Computed values

compound  space group  case  functional  remark  result
clean AlN(10-10) surface  -  ordered monolayer of the alcohol C4H10O (R-OH → RO* + H*, R = butyl, H* on a surface anion), 4.32 molecules per nm², 2 per cell  optB88-vdW on rev-vdW-DF2 geometries  not checked against measurements  SAM formation energy per molecule vs the unfunctionalized surface and gas-phase precursor (negative if exothermic) -3.60 eV
diamond (C)  -  Cl<sub>C</sub> defect, net spin 2 μB at charge -1 and 1 μB at charge -2  HSE06 + one-dimensional multiphonon theory  the carrier changes its orbital on the way; such values missed their lab check badly, and real capture can be far faster  σ<sub>n</sub> (direct multiphonon, 300 K, q = -1) 3.9e-19 cm²; σ<sub>n</sub> (direct multiphonon, 150 K, q = -1) 4.5e-20 cm²; σ<sub>n</sub> (direct multiphonon, 450 K, q = -1) 9.9e-19 cm²; nonradiative electron capture coefficient at 300 K, direct multiphonon emission, for a center initially in charge state -1 6.6e-12 cm³/s; apparent activation energy for thermally activated electron capture, from σ<sub>n</sub>(T) near 300 K, capture at charge -1 0.07 eV
amorphous indium gallium zinc oxide with an atomic ratio of In:Ga:Zn = 2:1:3  -  O atom (neighbours Ga at 1.90 Å (which has 4 O), Zn at 2.04 Å (4 O), Zn at 2.19 Å (4 O), In at 2.21 Å (5 O); 2.19 Å from the defect) at an O vacancy (charge 0; the missing O was bonded to 3 In and 1 Zn; nearest metals In at 2.2 Å, In at 2.3 Å, Zn at 2.4 Å, Zn at 3.2 Å and Zn at 3.2 Å), 1 eV broadening, energy scale calibrated to ZnO's measured peak  r²SCAN with half a core hole  such values missed their lab check; a learned potential made the glass; it may ionize in a larger cell; includes a lasting rearrangement of the glass  O K-edge absorption threshold (taken at a cross-section of 0.25 Mb) 531.95 eV; centre of gravity of the oxygen K-edge X-ray absorption spectrum over 528–548 eV 538.53 eV; O K-edge XAS peak position (1st of 2 peaks) 535.2 eV; O K-edge XAS peak position (peak 2 of 2) 546.3 eV
S diffusion along the Σ19 (331)[1-10] symmetric tilt grain boundary in fcc Cu  -  -  PBEsol  the same calculation in r2SCAN missed its lab check  E<sub>seg</sub> relative to the most stable bulk Cu site (negative = bound) -0.63 eV
SiO<sub>2</sub> (amorphous) with 2.1 × 10¹⁴ OSiMe3/cm² and 2.1 × 10¹⁴ OH/cm²  -  etch step (*O)3Si(OSi(CH3)3) + HCl(g) → (*O)3SiCl + Si(CH3)3(OH)(g) (HCl replacing OSi(CH3)3), at the Si that starts bonded to O at 1.59, O at 1.61, O at 1.65 and O at 1.65 Å, whose 1.59 Å bond breaks, 1.45 nm² cell  HSE06-D3(BJ)//r²SCAN+rVV10  one patch of a glass that a learned potential made; one site of one small amorphous model; the saddle covers only a later part of the step  calculated E<sub>gap</sub> (thin slab, incl. surface states, TS) 6.64 eV
diffusion of the pair of substitutional Sb and a vacancy on Si sites along the (114)[1-10] symmetric tilt grain boundary in C11b WSi2  -  -  PBEsol  not checked against measurements  E<sub>seg</sub> relative to the same defect in bulk WSi<sub>2</sub> (negative = bound) -2.93 eV
P21/c Hf<sub>0.5</sub>Zr<sub>0.5</sub>O<sub>2</sub> with 3.12% of the cations replaced by Ge and 3.12% by Ti  -  stress-free, one quasi-random Hf15Zr15GeTiO64 cell  r²SCAN+rVV10  not checked against measurements  energy above the polar orthorhombic phase (Pca2_1) -38.1 meV per formula unit
substitution of NH<sub>2</sub>OH for H<sub>2</sub>O in aqueous [Fe(NH<sub>2</sub>OH)(H<sub>2</sub>O)<sub>5</sub>]²⁺ to form [Fe(NH<sub>2</sub>OH)<sub>2</sub>(H<sub>2</sub>O)<sub>4</sub>]²⁺  -  ligand, in any protonation state: hydroxylamine  r²SCAN-D4/SMD//B3LYP-D4 with no outer waters  the same calculation in ωB97M-V/SMD missed its lab check; the method's mean absolute error on like measurements is 10.1 log units  log₁₀ K<sub>bind</sub> (25 °C) 3.4
bare Ir(111)  -  band of the in-plane vibration of H bonded to three Ir (the higher in wavenumber of 2 such; one mode per cell) at the reacting site after the step Ru(EtCp)2 → C14H17Ru* + H* (Ru(EtCp)2 dissociates at a C-H bond of an ethyl's CH3), 1.0 nm² cell  PBEsol  not checked against measurements; the product may have lower forms  IR intensity per cell from the dynamic dipole normal to the surface 0.0 km/mol
amorphous indium gallium zinc oxide with an atomic ratio of In:Ga:Zn = 1:3:6  -  O atom (bonded to 1 Ga and 3 Zn; 3.83 Å from the defect) at interstitial H (charge +1; as a hydroxyl; nearest metals Zn at 2.3 Å, Zn at 2.4 Å, Zn at 2.5 Å, Ga at 2.8 Å and Zn at 2.8 Å)  LAK on r²SCAN geometries  such values missed their lab check; a learned potential made the glass  ¹⁷O quadrupole coupling C_Q (eQV_zz/h) -2.91 MHz
interstitial H in a non-crystalline In-Sn-Zn mixed oxide (In:Sn:Zn = 1:1:1 by moles of metal)  -  150-atom sample no. 2  HISS + transition-state theory with r²SCAN prefactors  a learned potential made the glass; the activation energy is too high, to judge by measurements on In-Ga-Zn oxides  E<sub>a</sub> from an Arrhenius fit of the defect diffusivity over 100–400 °C, charge state +1 1.77 eV; log10 of the diffusion pre-exponential factor D<sub>0</sub> in cm²/s, charge state +1, 100 to 400 °C -0.5
Be-doped rock-salt CaO (2 Be replacing Ca in 16 formula units)  -  one quasi-random cell, stress-free, space group P-1, pseudocubic axes a ≤ b ≤ c  PBEsol on r²SCAN+rVV10 geometries  this method missed its lab check  ε<sub>∞</sub>,aa 3.69; b-axis optical permittivity 3.70; cc component of the high-frequency dielectric tensor ε<sub>∞</sub> 3.69
Co1 Si2  #225  Ir randomly substituted for Co, 12.1 per 100 lattice sites, or 36% of the Co sites  PBEsol  a cell changed shape, which a film might not allow  N(E<sub>F</sub>) 0.31 states/(eV atom)
interstitial H in amorphous In-Sn oxide (In:Sn = 5:1)  -  155-atom sample no. 2  r²SCAN + transition-state theory  a learned potential made the glass; the activation energy is too high, to judge by measurements on In-Ga-Zn oxides  log10(D [cm²/s]) (q = +1, T = 100 °C) -21.3; log10(D [cm²/s]) (q = +1, T = 200 °C) -17.3; log10(D [cm²/s]) (q = +1, T = 300 °C) -14.7; log10(D [cm²/s]) (q = +1, T = 400 °C) -12.9
ZnO(0001) (wurtzite, hydroxylated, 5.6 bridging OH/nm²)  -  N atom (in H3N2; bonded to H and N, and to 2 Zn of the surface) of the adsorbed product of the step OH* + N2H4 → NHNH2* + H2O, coverage 0.92 per nm²  r²SCAN on r²SCAN+rVV10 geometries  the slab has an unscreened polarization field; the product may have lower forms  ground-state partial charge on N from Bader analysis -0.88 e; net Bader charge of the core-ionized nitrogen atom, core-hole charge included -0.88 e; change in adsorbate Bader electron population from the ground state to the core-hole state (overestimates electron transfer) 0.39
non-crystalline Ga-Zn oxide of metal composition Ga:Zn = 1:5  -  O atom (bonded to 4 Zn at 1.95 to 1.97 Å), defect-free, quenched sample 7  HSE06 on r²SCAN geometries  such values missed their lab check; a learned potential made the glass  ¹⁷O quadrupole coupling C_Q (eQV_zz/h) 1.16 MHz